Computed values

Task: estimate the GGA-PBEsol result for a (010)-oriented orthorhombic LiVF4 surface (Cmmm) (10.0-Å-thick slab).
Answer: density of states within about 0.2 eV of the Fermi level 0.703 states/eV per atom, spin polarisation near the Fermi level 100 % and largest spin moment on one atom 1.921 μB

Task: estimate the TASK result for a thin film exposing the (110) face of Zr3RuO (approximately 9 Å thick, indexed in the ordered unit cell, with Hf on the outermost Zr sites).
Answer: calculated band gap 0.00 eV

Task: estimate the GGA-PBEsol result for a (010)-oriented orthorhombic LaPdGa2Si surface (Imm2) (12.6-Å-thick slab).
Answer: work function 3.86 eV

Q: What does r2SCAN+rVV10 give for a (100)-oriented tetragonal CoPdP surface (P4/nmm) (5.3-Å-thick slab)?
A: The surface energy is 2.11 J/m2.

Q: What does SG4 give for a (11-20)-oriented rhombohedral In5NAs3Sb surface (R3m) (8.4-Å-thick slab) (remark: doubtful: it includes the strain energy of another functional's geometry)?
A: The surface energy is 0.29 J/m2.

Q: What does PET-MAD-S 1.6 (machine-learned potential) give for a (11-20)-oriented trigonal Li3YAs2 surface (P-3m1) (12.6-Å-thick slab)?
A: The surface energy is 0.94 J/m2.

Q: What does GGA-PBEsol give for triclinic Mg3In2Sn3 (P-1)?
A: The density of states within about 0.4 eV of the Fermi level is 0.415 states/eV per atom.

Q: What does GGA-PBEsol give for P substituting for N (site 1 of 6) in Al3B4N6As (R3m) (4.17% P)?
A: The density of states within about 0.4 eV of the Fermi level is 0.052 states/eV per atom.

Task: estimate the GGA-PBEsol result for a thin film exposing the (100) face of TiMn2Ga3 (~8 Å slab cut parallel to {110} of the tetragonal parent structure, with Sn occupying the outermost Ga sites).
Answer: work function 4.06 eV

Task: estimate the WC result for a (001) film of YRuSn2 (about 11 Å thick (on the ordered crystal's own axes), with Pb for the outermost Sn).
Answer: work function 3.66 eV

Task: estimate the r²SCAN result for a neutral C vacancy (next to 4 Si) in Sn3Si5C2Ge6 (P1) (32-atom cell).
Answer: mean outward shift of the defect site's first shell of neighbours -0.179 Å and largest shift of a host atom 1.229 Å

Q: What does HSEsol give for Cl replacing Se (Cl_Se) (site 1 of 6) in trigonal TaMo3Se6Te2 (P3m1) (1 in every 18 substituted) (remark: doubtful)?
A: The net spin moment of the cell is 3.434 μB.